{"formula": "Ti2Y2Si2O11", "sg": "P21/c, monoclinic", "xc": "DFT-r2SCAN", "ρ [g/cc]": 4.20, "energy above the lowest-energy combination of other phases [meV atom⁻¹]": 93, "cohesion energy [eV/atom]": 6.77}
{"formula": "AlOs4TaTiSc", "sg": "P4/mmm, tetragonal", "xc": "DFT-r2SCAN", "ρ [g/cc]": 14.60, "energy above the lowest-energy combination of other phases [meV atom⁻¹]": 32, "cohesion energy [eV/atom]": 7.21, "N(EF) [per eV per atom]": 0.44}
{"formula": "SnZrCs2Te4", "sg": "P2/m, monoclinic", "xc": "r²SCAN+rVV10", "ρ [g/cc]": 5.44, "energy above the lowest-energy combination of other phases [meV atom⁻¹]": 21, "cohesion energy [eV/atom]": 3.63, "N(EF) [per eV per atom]": 0.03}
{"formula": "Sb7Te", "sg": "P3m1, trigonal", "xc": "r²SCAN+rVV10", "ρ [g/cc]": 6.12, "energy above the lowest-energy combination of other phases [meV atom⁻¹]": 114, "cohesion energy [eV/atom]": 2.67, "N(EF) [per eV per atom]": 0.32}
{"formula": "Na5O3H", "sg": "Cmc21, orthorhombic", "xc": "r²SCAN+rVV10", "ρ [g/cc]": 2.31, "energy above the lowest-energy combination of other phases [meV atom⁻¹]": 29, "cohesion energy [eV/atom]": 3.22}
{"formula": "CdAl2O4", "sg": "Pnma", "xc": "DFT-r2SCAN", "ρ [g/cc]": 5.82, "energy above the lowest-energy combination of other phases [meV atom⁻¹]": 49, "cohesion energy [eV/atom]": 5.48}
{"formula": "Pb2Hf3C2", "sg": "P-6m2, hexagonal", "xc": "DFT-r2SCAN", "ρ [g/cc]": 12.47, "energy above the lowest-energy combination of other phases [meV atom⁻¹]": 13, "cohesion energy [eV/atom]": 6.45, "N(EF) [per eV per atom]": 0.24}
{"formula": "Ga4Co3Li", "sg": "Im-3m, cubic", "xc": "r²SCAN+rVV10", "ρ [g/cc]": 8.12, "energy above the lowest-energy combination of other phases [meV atom⁻¹]": 62, "cohesion energy [eV/atom]": 3.78, "N(EF) [per eV per atom]": 0.35}
{"formula": "LiNb7O12", "sg": "P21/c", "xc": "DFT-r2SCAN", "ρ [g/cc]": 5.58, "energy above the lowest-energy combination of other phases [meV atom⁻¹]": 63, "cohesion energy [eV/atom]": 6.62}
{"formula": "AlIn3Tl4S8", "sg": "Cc, monoclinic", "xc": "r²SCAN+rVV10", "ρ [g/cc]": 5.59, "energy above the lowest-energy combination of other phases [meV atom⁻¹]": 26, "cohesion energy [eV/atom]": 3.63}
{"formula": "Ga2LiCsTe2Se2", "sg": "C2/m, monoclinic", "xc": "r²SCAN+rVV10", "ρ [g/cc]": 4.64, "energy above the lowest-energy combination of other phases [meV atom⁻¹]": 69, "cohesion energy [eV/atom]": 3.26}
{"formula": "Pt2KGe5", "sg": "I4/mcm, tetragonal", "xc": "DFT-r2SCAN", "ρ [g/cc]": 6.72, "cohesion energy [eV/atom]": 4.00, "N(EF) [per eV per atom]": 0.311}
{"formula": "BiTlCs2Se3", "sg": "P213, cubic", "xc": "r²SCAN+rVV10", "ρ [g/cc]": 5.90, "energy above the lowest-energy combination of other phases [meV atom⁻¹]": 8, "cohesion energy [eV/atom]": 3.01}
{"formula": "TiPbCa2Si2O10", "sg": "P-1, triclinic", "xc": "DFT-r2SCAN", "ρ [g/cc]": 4.68, "energy above the lowest-energy combination of other phases [meV atom⁻¹]": 18, "cohesion energy [eV/atom]": 5.94}
{"formula": "PtSr4BO3N", "sg": "Imm2, orthorhombic", "xc": "r²SCAN+rVV10", "ρ [g/cc]": 5.48, "energy above the lowest-energy combination of other phases [meV atom⁻¹]": 255, "cohesion energy [eV/atom]": 5.38}
{"formula": "Hf19C11P5S4", "sg": "P3m1, trigonal", "xc": "DFT-r2SCAN", "ρ [g/cc]": 10.76, "energy above the lowest-energy combination of other phases [meV atom⁻¹]": 52, "cohesion energy [eV/atom]": 7.25, "N(EF) [per eV per atom]": 0.38}